DFT results

[HSE06] LaTiO2N in Imma, orthorhombic: computed direct gap E_g^dir = 2.07 eV, density = 6.40 g/cm³
[HSE06] Li2BeTeBr2 in P63mc, hexagonal: computed direct gap E_g^dir = 4.03 eV
[HSE06] NaZnF3 in Pnma: computed direct gap E_g^dir = 6.39 eV
[HSE06] Na5InS4 in P21: computed direct gap E_g^dir = 3.01 eV
[HSE06] NaF in R3m, rhombohedral: computed direct gap E_g^dir = 8.19 eV, density = 2.77 g/cm³, decomposition energy ΔE_d (compound minus competing phases) = 49 meV atom⁻¹ [experiment: NaF (cubic, Fm-3m): density = 2.804 g/cm³ (single crystal, 300 K); NaF (rock-salt, Fm-3m): band gap = 12.0 eV (approximate)]
[r2SCAN+U] NaFe5O8 in F-43m, cubic: computed direct gap E_g^dir = 2.07 eV
[r2SCAN] CsTi2Cl7 in P21/m, monoclinic: computed direct gap E_g^dir = 0.82 eV
[PBE] Sr4Ti3O10 in I4/mmm: computed direct gap E_g^dir = 2.18 eV
[r2SCAN] K5Ag3F12 in P-1, triclinic: computed direct gap E_g^dir = 0.58 eV
[HSE06] CsLaS2 in R3m: computed direct gap E_g^dir = 3.66 eV
[r2SCAN] BaCdH4 in I41/a, tetragonal: computed direct gap E_g^dir = 3.26 eV
[r2SCANh] La2Nb2N5F in Cm, monoclinic: computed direct gap E_g^dir = 2.19 eV, density = 6.69 g/cm³, decomposition energy ΔE_d (compound minus competing phases) = -24 meV atom⁻¹
[r2SCANh] Ac3BN4 in R-3c, rhombohedral: computed direct gap E_g^dir = 1.94 eV, computed E_g (with SOC) = 1.90 eV, density = 9.21 g/cm³, decomposition energy ΔE_d (compound minus competing phases) = 59 meV atom⁻¹
[HSE06] Rb2SrMgP2 in Ibam, orthorhombic: computed direct gap E_g^dir = 1.90 eV
[HSE06] CsNaBa2I4 in P21/c: computed direct gap E_g^dir = 0.93 eV, computed E_g (with SOC) = 0.80 eV
[HSE06] TlLuSe2 in R-3m, rhombohedral: computed direct gap E_g^dir = 2.48 eV